DFT results

ZrNb₂Si₂ in P4/mbm, tetragonal; HSE06; B0 189 GPa
NiTeSe in Pmn2₁, orthorhombic; MACE-MPA-0 (machine-learned potential); B0 74 GPa
Hg₇S₂Te₅ in R3m, rhombohedral; GGA-PBEsol; B0 45 GPa
ScIrRh6 in Fm-3m; GGA-PBEsol; B0 268 GPa
CaMg₅P₄ in P3̄m1, trigonal; SevenNet-l3i5+D3(BJ) (machine-learned potential); B0 70 GPa
ordered SrRhGe₀.₅Si₀.₅ in P4mm, tetragonal; GGA-PBEsol; B0 37 GPa
BaSiF₆ in R3̄, rhombohedral; PET-MAD-S 1.6 (machine-learned potential); B0 28 GPa
InAlB₂Sb₃P in Pmm2, orthorhombic; GGA-PBEsol; B0 70 GPa
La₄Pd₃PtBi₄ in P4̄3m, cubic; HSE06; B0 78 GPa
Ba₂CaH₆ in Fm3̄m, cubic; GGA-PBEsol; B0 27 GPa
CuAuCdGeTe₄ in I4̄, tetragonal; PET-OMAD-S (machine-learned potential); B0 51 GPa
ordered W₀.₇₅Mo₀.₂₅ in Pm3̄n, cubic; r²SCAN; B0 306 GPa
CsCaAt₃ in P6₃/mmc, hexagonal; PET-MAD-S 1.6 (machine-learned potential); B0 9 GPa
ordered Cu₂ZnSiSe₀.₅S₃.₅ in Pm, monoclinic; GGA-PBEsol; B0 88 GPa
Cs2CaCd2Te4 in C2/m; GGA-PBEsol; B0 20 GPa
Mg2YCu2 in I4/mmm; HSE06; B0 61 GPa
ordered ScSi₀.₅Ge₀.₅S₃ in R3, rhombohedral; HSE06+D3(BJ); B0 42 GPa
Mg₃Hf₂ in R3̄m, rhombohedral; HSE06; B0 59 GPa
TaIrSi in F4̄3m, cubic; PET-MAD-S 1.6 (machine-learned potential); B0 208 GPa
ordered Zr₂In₀.₅Ga₀.₅ in C2/m, monoclinic; GGA-PBEsol; B0 107 GPa
Sc₂Fe₃Ir in R3̄m, rhombohedral; SevenNet-l3i5 (machine-learned potential); B0 134 GPa
Co₂CuAl in Fm3̄m, cubic; MACE-MPA-0 (machine-learned potential); B0 171 GPa
AgTlSe₂O₈ in C2/m, monoclinic; PET-MAD-S 1.6 (machine-learned potential); B0 32 GPa
ZnZrO3 in R-3; GGA-PBEsol; B0 166 GPa
Ag2HgSnTe4 in I-42m; PET-OMAD-S (machine-learned potential); B0 41 GPa
La₂Fe₃MoC₄ in C222, orthorhombic; GGA-PBEsol; B0 132 GPa
SnSi₃Ge₃C in Cm, monoclinic; GGA-PBEsol; B0 87 GPa
W₈AlC₃ in P422, tetragonal; GGA-PBEsol; B0 316 GPa
K₃Mg₂BiO₆ in C2/m, monoclinic; MACE-MPA-0 (machine-learned potential); B0 74 GPa
V3Mo3Sb2 in R32; GGA-PBEsol; B0 218 GPa
TlAlPAs in P3m1, trigonal; GGA-PBEsol; B0 63 GPa
NbTiN in P4/nmm; GGA-PBEsol; B0 214 GPa